Calculated properties

monoclinic IrCu2O5 (space group C2/c, no. 15) by r²SCAN => net magnetization 0.00 Bohr magnetons per atom